DFT results

Compound & Case & Theory & Remark & EA [eV] \\
\hline
Br$_4$Cr$_4$OS$_3$ & two-dimensional structure & GGA-PBEsol & doubtful & 5.25 \\